DFT results

3C-SiC (F-43m) with Te on 6.25% of the Si sites (3.0×10²¹ cm⁻³), periodic array of neutral dopants, at the undoped r2SCAN lattice, no spin-orbit coupling / r²SCAN (remark: the same calculation in HSE06 missed its lab check) / optical effective mass (undoped host with as many electrons in rigid bands): 0.464 m_e / unscreened plasma energy (undoped host with as many electrons in rigid bands): 4.24 eV
sublimation 1/2 Au2(C10H17N2)2(s) → AuC10H17N2(g) (C10H17N2 has SMILES CC1(C)CC2CC(C)(C)[N-]C2=N1), molecular crystal, space group Pbca, 4 formula units per primitive cell / r²SCAN+rVV10//rev-vdW-DF2 (remark: the same calculation in rev-vdW-DF2 missed its lab check on differences between like compounds) / static sublimation energy (no vibrations): 370.1 kJ/mol / sublimation enthalpy at 298 K (estimated as the static energy minus 2RT): 365.1 kJ/mol
bare AlN(10-10) surface, recoil ejection of N from the surface, kick along the outward normal to the N atom, which has 3 N-Al bonds to the surface and is outermost, 0.93 nm² cell at 0 K, one trajectory after a recoil of 11.28 eV / r²SCAN molecular dynamics / magnetic moment within the N's atomic spheres (at 4.4 fs): 0.00 μB / magnetic moment within the N's atomic spheres (at 9.35 fs): 0.00 μB / magnetic moment within the N's atomic spheres (at 14.42 fs): 0.00 μB / magnetic moment within the N's atomic spheres (at 21.83 fs): 1.37 μB / magnetic moment within the N's atomic spheres (at 30.13 fs): 1.54 μB / magnetic moment within the N's atomic spheres (at 39.3 fs): 1.67 μB
amorphous InGaZnO4, Ga atom (bonded to 5 O; 3.35 Å from the defect) at an O vacancy holding one H (charge +1; as H on metal; the missing O was bonded to 1 In, 1 Ga and 1 Zn; nearest metals Zn at 2.0 Å, Ga at 2.0 Å, In at 2.5 Å, Ga at 2.7 Å and Ga at 3.1 Å) / r²SCAN (remark: such values missed their lab check; a learned potential made the glass; the sign means little, as η is near 1) / quadrupole coupling C_Q of ⁷¹Ga: 9.7 MHz / field-gradient asymmetry η: 0.99
ZnSe (space group #216), He interstitial at the (111) CTB, a rotation twin, charge 0 / PBEsol on r²SCAN geometries (remark: not checked against measurements) / segregation energy (on the lowest site in the fault, negative if bound): -0.143 eV
gas-phase reaction SnH3(SiH3) → SnH2 + SiH4 / ωB97M-V//PBE0-D3(BJ) (remark: not checked against measurements) / reaction enthalpy at 298 K: 97.4 kJ/mol / Gibbs energy of reaction at 298 K and 1 bar: 59 kJ/mol / Gibbs energy of reaction at 500 K and 1 bar: 33 kJ/mol / Gibbs energy of reaction at 700 K and 1 bar: 8 kJ/mol
the reaction cyclo[C(C)CHCHCHCH]* → cyclo[C(C)CCHCHCH]* + H* on Ru(0001) / rev-vdW-DF2 (remark: this method missed its lab check) / activation barrier from the adsorbed reactant: 0.84 eV
diamond cubic Si, Mn interstitial, net spin 5 μB at charge +2 and 4 μB at charge +1 / HISS (remark: such values missed their lab check) / vertical emission energy if radiative (electron capture at charge +2): 0.72 eV / vertical photoionization energy (electron release from charge +1): 0.90 eV / vertical emission energy if radiative (hole capture at charge +1): 0.52 eV / vertical photoionization energy (hole release from charge +2): 0.70 eV
S-doped Σ5 (310)[001] symmetric tilt grain boundary in fcc Ir, 1.07 solute atoms per nm² / r²SCAN (remark: this method missed its lab check) / segregation energy from its most stable site in bulk Ir (negative if bound) (most stable site): -2.06 eV
α-cristobalite SiO2(101) with single silanols (one OH per surface Si) at 4.9 per nm², reaction O-SiMe2(NMe2)* + HCOOH → O-SiMe2(O2CH)* + HNMe2 (co-reactant's ligand exchange; following O-H* + SiMe2(NMe2)2 → O-SiMe2(NMe2)* + HNMe2; the grafted Si is bonded to one O of the surface), 1.63 nm² cell / ωB97M-V//r²SCAN+rVV10 with a CCSD(T) cluster correction (remark: r2SCAN+rVV10 missed its lab check on barriers; the saddle may be that of another motion) / activation barrier (from the adsorbed state): 0.35 eV / transition-state energy (relative to the separated reactants): 0.07 eV / reverse barrier (from the adsorbed products): 0.84 eV / overall barrier (largest rise from any state to a later one, desorption included): 0.35 eV
NH2/NH-terminated amorphous Si3N4 (4.3 NH2/nm², 4.3 NH/nm²), reaction Ru(PhEt)(Et-chd) → Ru(PhEt)* + Et-chd (Ru(PhEt)(Et-chd) = (1-ethyl-1,4-cyclohexadiene)(ethylbenzene)ruthenium) at a full inhibitor layer of acetic acid (bound by AcOH + NH2* → C2H3O2* + NH3; 4.3 per nm²), 1.16 nm² cell, gas at 10 Pa / transition-state theory on rev-vdW-DF2//r²SCAN+rVV10 (remark: not checked against measurements; a spectator ligand has slipped on or left its metal; crowded by its periodic images; from a constrained structure, not a true saddle; its edge-sharing tetrahedra may be unusually reactive; one patch of a glass that a learned potential made; the products lie above the transition state; the separated products may be too high; the slab has a lower form; with estimated vibrations) / log10 of the net rate per site in s⁻¹, ignoring competing reactions (150 °C): -24.6 / log10 of the net rate per site in s⁻¹, ignoring competing reactions (250 °C): -19.8 / log10 of the net rate per site in s⁻¹, ignoring competing reactions (350 °C): -16.5
monoclinic HfO2 (space group #14), Cr substituting for Hf, net spin 3 μB at charge -1 and 4 μB at charge -2 / DD-r²SCAN (remark: such values missed their lab check) / relaxation energy (charge -1, from the geometry of charge -2): 2.17 eV / relaxation energy (charge -2, from the geometry of charge -1): 1.40 eV
aqueous cleavage of the Si-H bond of Si(SiH3)(CH3)(OH)-H (a cluster model of silicon with carbon) by HF2⁻, 3 further explicit waters, etchant at 1 mol/L, associative path / r²SCAN-D4/SMD//B3LYP-D4 (remark: this method missed its lab check) / Gibbs energy of the reactant complex relative to the separated reactants (25 °C): 15.2 kJ/mol / Gibbs energy of the first transition state relative to the separated reactants (Si-F forms and 2 H transfers, 25 °C): 56.9 kJ/mol / Gibbs energy of the intermediate relative to the separated reactants (adduct, 25 °C): 42.4 kJ/mol / Gibbs energy of the second transition state relative to the separated reactants (Si-H breaks and H transfer, 25 °C): 48.3 kJ/mol / Gibbs energy of the product complex relative to the separated reactants (25 °C): -78.9 kJ/mol
wurtzite ZnO (space group P63mc), Cu on Zn's site next to a vacancy of Zn, charge 0, spin 3/2, about C1 symmetry, nucleus: Cu with 4 O at 1.82 to 1.94 Å, part of the defect and with the most spin / HSE06 (remark: transition-metal guests' couplings missed their lab check; sensitive to the k-mesh; much of the isotropic part may be the PAW potential's error; rough, as it's sensitive to the k-mesh; the orbital term is left out, and may be large) / principal ⁶³Cu hyperfine value (smallest in size): -118 MHz / principal ⁶³Cu hyperfine value (middle in size): -156 MHz / principal ⁶³Cu hyperfine value (largest in size): -223 MHz / core-polarization part of the isotropic ⁶³Cu hyperfine coupling: -97.6 MHz
the gas-phase dissociative electron attachment e⁻ + SiH2(NEt2)2 → SiH(NEt2)2 + H⁻ / r²SCAN-D4//ωB97X-D3(BJ) (remark: not checked against measurements) / thermochemical threshold energy at 0 K: 3.03 eV
amorphous In-Ga-Zn oxide (In:Ga:Zn = 1:3:6), O atom (bonded to 1 Ga and 3 Zn; 3.74 Å from the defect) at interstitial H (charge +1; as a hydroxyl; nearest metals Ga at 2.3 Å, Zn at 2.5 Å, In at 2.6 Å, In at 2.9 Å and Ga at 2.9 Å) / HSE06 on r²SCAN geometries (remark: such values missed their lab check; a learned potential made the glass; the sign means little, as η is near 1) / quadrupole coupling C_Q of ¹⁷O: 2.08 MHz
Cl at the coincidence interface of Cu(111) with N-terminated wurtzite AlN(000-1), one solute atom per 0.72 nm², matched at 13:9 surface cells, rotated by 13.9°, AlN strained by -2.2% and -2.2% / r²SCAN (remark: this method missed its lab check; an idealized interface, with no sites tried inside the AlN; the fracture surfaces are metastable; the conductor would break within itself first) / Rice-Wang change in the work of separation per solute atom (negative if embrittling) (solute on the Cu fracture surface): -2.69 eV / change in the work of separation per area (solute on the Cu fracture surface): -0.60 J/m²
Ni(PF3)4* on NiSi(010) (Ni/Si termination, cell with b < a < c) / detailed balance with unit sticking on r²SCAN+rVV10//rev-vdW-DF2 (remark: the same calculation in rev-vdW-DF2 missed its lab check on binding energies; the surface itself rearranges) / log10 of the desorption rate constant in s⁻¹ (200 °C): 12.2 / log10 of the desorption rate constant in s⁻¹ (300 °C): 13.1 / log10 of the desorption rate constant in s⁻¹ (400 °C): 13.6
one Mo atom on free-standing monolayer InSe with one Se vacancy in the upper face / HSE06+rVV10 on r²SCAN+rVV10 geometries (remark: the same calculation in r2SCAN+rVV10 missed its lab check) / binding energy (at its deepest site, against the free atom, positive if bound): 4.49 eV / energy relative to an adatom on the pristine sheet (at its deepest site): -3.51 eV
aqueous oxidation of the Si-Si bond of Si(BH3⁻)(SiH3)(OH)-SiH3 (a cluster model of silicon with boron) by H2O2, 3 further explicit waters, etchant at 1 mol/L, one-step oxidation / r²SCAN-D4/SMD//B3LYP-D4 (remark: this method missed its lab check) / Gibbs energy of the reactant complex relative to the separated reactants (25 °C): 10.6 kJ/mol / Gibbs energy of the transition state relative to the separated reactants (2 Si-O bonds form, Si-Si breaks, O-O breaks and 5 H transfers, 25 °C): 70.8 kJ/mol / Gibbs energy of the product complex relative to the separated reactants (25 °C): -498.6 kJ/mol
bare TiN(100) versus amorphous SiO2 with 4.1 OH per nm², initial uptake of MoOF4 after the inhibitor aniline (100 Pa; a full layer wherever it stays), precursor at 10 Pa / transition-state theory on r²SCAN+rVV10 (no better than guessing on published processes) (remark: this method missed its lab check on sticking probabilities; first steps on ideal surfaces, not a film's selectivity; one patch of a glass that a learned potential made; the slab has a lower form; this approach missed its lab check on selectivity; uptake on TiN(100) is rough) / log10 of the uptake rate on TiN(100) over that on SiO2 (250 °C): -9.0 / log10 of the uptake rate on TiN(100) over that on SiO2 (400 °C): -7.4 / log10 of the uptake rate on TiN(100) over that on SiO2 (550 °C): -6.0
anatase TiO2 (space group I41/amd), interstitial Ni, with the pure elements as reservoirs / rev-vdW-DF2 with HSE06 band edges (remark: a lower state may be missing; not checked against measurements) / formation energy with Fermi level in mid gap: -0.79 eV / most stable charge with Fermi level in mid gap: 2 e
gas-phase DEA pathway of SiCl2(AsH3) with SiCl2⁻ as the ionic fragment and AsH3 as the neutral fragment / r²SCAN-D4//ωB97X-D3(BJ) (remark: not checked against measurements) / thermochemical threshold energy at 0 K: -1.09 eV
gaseous TaF5, name: tantalum pentafluoride / binary-encounter-Bethe (BEB) theory on Hartree-Fock orbitals with an ωB97M-V threshold (remark: not checked against measurements; Hartree-Fock's electronic state may differ from DFT's) / peak total electron-impact ionization cross section: 7.78 Å² / electron energy at the peak of the ionization cross section: 127 eV